Calculated properties

[MACE-MPA-0 (machine-learned potential)] tetragonal Al4Ni3Rh (P4/mmm), Pd on the Rh site, site fraction 1/4: ΔE_sub = 0.5 eV
[r2SCAN] monoclinic ordered GeS0.375Te0.625 (Pm), Se on the Te site (site 1 of 5), site fraction 1/10 (remark: doubtful: it includes the strain energy of another functional's geometry): ΔE_sub = -0.2 eV
[r²SCAN+D3(BJ)] monoclinic HfCl2Br2 (P2/c), Se on the Br site, site fraction 1/12: ΔE_sub = 2.5 eV
[MACE-MPA-0 (machine-learned potential)] tetragonal Pt5ZrSb (P4/mmm), Sc on the Zr site, site fraction 1/4: ΔE_sub = -0.3 eV
[N12] černýite (SnCdCu2S4), Hg on the Cu site, site fraction 1/8 (remark: doubtful: it includes the strain energy of another functional's geometry): ΔE_sub = 1.3 eV
[PBEsol] monoclinic Rh2Mn3Se8 (C2/m), Ru on the Rh site, site fraction 1/4 (remark: not the ground state; doubtful: this method may have relaxed the cell to another structure than the given one): ΔE_sub = 0.4 eV
[PBEsol] tetragonal Co8Hf (I4/mmm), Ir on the Co site (next to 10 Co and 2 Hf), site fraction 1/24: ΔE_sub = -0.2 eV
[PBEsol] cubic ordered V3Sn0.5Ge0.5 (Pm-3), Si on the Ge site, site fraction 1/4: ΔE_sub = -0.5 eV
[rVV10] monoclinic MoW3Se6Te2 (Cm), Cl on the Te site, site fraction 1/4: ΔE_sub = -0.4 eV
[PBEsol] monoclinic Mg6S5Se (C2/m), As on the Se site, site fraction 1/6: ΔE_sub = 2.9 eV
[MS-B86bl] trigonal Ti4Si2CN (P-3m1), Al on the Si site, site fraction 1/8 (remark: doubtful: it includes the strain energy of another functional's geometry): ΔE_sub = 0.2 eV
[OFR2] monoclinic Mo5Si3 (C2/c), Ga on the Si site (next to 8 Mo and 2 Si), site fraction 1/12 (remark: doubtful: it includes the strain energy of another functional's geometry): ΔE_sub = 0.6 eV
[r²SCAN+SOC] Ru2Al3 (I4/mmm), Pt substituting for Ru, 1 in 10: ΔE_sub = -0.8 eV
[PBEsol] tetragonal AlGa3In2Sb6 (P-4m2), Si on the Sb site (site 1 of 3), site fraction 1/12: ΔE_sub = 0.9 eV
[r²SCAN+SOC] YCuTe2 (P2/m), As substituting for Te (next to 2 Cu), 1 in 16 (remark: doubtful: it includes the strain energy of another functional's geometry): ΔE_sub = 0.7 eV
[PET-OMat-S (machine-learned potential)] rhombohedral Ag5Pt3 (R-3m), Au on the Ag site (site 1 of 3), site fraction 1/20: ΔE_sub = -0.1 eV
[r2SCAN] trigonal In3Ni2 (P-3m1), Bi on the In site (11-fold site), site fraction 1/18: ΔE_sub = 1.0 eV
[r2SCAN] SnGe13 (P1), Sb substituting for Ge (site 12 of 13), 1 in 26: ΔE_sub = 0.9 eV
[r2SCAN] HfPd3Ga2 (P-3m1), Li substituting for Pd (next to 7 Ga, 1 Hf and 6 Pd), 1 in 18: ΔE_sub = 0.4 eV
[r2SCAN] La2RuAgC (P4/mmm), Cd substituting for Ag, 1 in 6: ΔE_sub = -0.2 eV
[PET-OMat-S (machine-learned potential)] BaNiSnGe2 (I4mm), Pt substituting for Ni, 1 in 5: ΔE_sub = -1.1 eV
[PBEsol] trigonal ordered Sn0.25Ge0.125Si0.625 (P3m1), Ga on the Ge site (site 2 of 2), site fraction 1/6: ΔE_sub = 0.1 eV
[N12] Fe7Al (I4/mmm), Si substituting for Al, 1 in 4 (remark: doubtful: it includes the strain energy of another functional's geometry): ΔE_sub = -0.8 eV
[HSE06] tetragonal CuSrO2, Rh on the Sr site, site fraction 1/8 (remark: doubtful: it includes the strain energy of another functional's geometry): ΔE_sub = 5.8 eV